* hydroxylated α-cristobalite SiO₂(101) (single silanols, 4.9 OH/nm²), N atom (in Cl3H2NW; bonded to 2 H and W) of the adsorbed product of the step O-WCl4* + NH3 → O-WCl3(NH2)* + HCl (earlier: WCl5 binds at O-H and loses Cl as HCl), adsorbed at a surface density of 0.61 × 10¹⁴ per cm²: HSE06 ΔSCF on r2SCAN+rVV10 geometries (remark: not checked against measurements; the product may have lower forms) nitrogen 1s core-electron binding energy shift (ΔCEBE) from N bonded to 3 H in gaseous NH₃ -1.06 eV